Computed values

LiGeTe2 (space group P-1) | r2SCAN+rVV10 | electron effective mass m_n* (density of states): 0.34 m0 | effective DOS N_c (T = 300 K): 5.1e+18 cm⁻³ | energy offset of the second conduction band from the first: 0.57 eV | hole eff. mass: 0.70 m0 | hole density-of-states effective mass: 1.8 m0 | hole effective density of states (Nv) at 300 K: 5.9e+19 cm⁻³
bismuth gold oxide (Bi₃AuO₆) (space group P2/m) | r²SCAN | average Bader volume per Bi atom: 18.4 Å³ | average Bader volume per Au atom: 19.9 Å³ | average Bader volume per O atom: 13.3 Å³
CrFe₂Ir intermetallic (space group I4̄m2) | r²SCAN | free-carrier plasma frequency: 4.09 eV | √⟨v_F²⟩: 3.83 ×10⁵ m/s | bulk resistivity × electron mean free path: 13.6 ×10⁻¹⁶ Ω m² | minimum plasma energy ħω_p: 3.80 eV | ħω_p (max): 4.61 eV | ρλ product along the best axis: 11.5 ×10⁻¹⁶ Ω m²
nickel palladium aluminum fluoride (NiPdAlF₆) (space group C2/c) | r2SCAN+U | net magnetization: 0.00 μ_B/atom
rubidium thallium gallium bromide (Rb₂TlGaBr₄) (space group P2/m) | r2SCAN with spin–orbit coupling | VB spin splitting: 0.00 meV | α (VB spin splitting): 0.00 eV Å | conduction-band spin splitting: 0.00 meV | k-linear conduction-band spin-splitting coefficient: 0.00 eV Å
Au₂RhIn intermetallic (space group P4/mmm) | r²SCAN | mean net atomic charge of Au from Bader analysis: -0.35 e | mean net atomic charge of Rh from Bader analysis: -0.22 e | mean net atomic charge of In from Bader analysis: 0.92 e
Sc₅HfPd₆ intermetallic (space group Immm) | r²SCAN | rigidity modulus: 37.7 GPa | Young's modulus: 103 GPa | Poisson's ratio ν: 0.36 | ρ: 8.01 g/cm^3 | incompressibility K: 124 GPa | elastic anisotropy index Aᵁ: 0.12
NbPd₁₄Ag intermetallic (space group P4/mmm) | r²SCAN | formation enthalpy: -0.15 eV per atom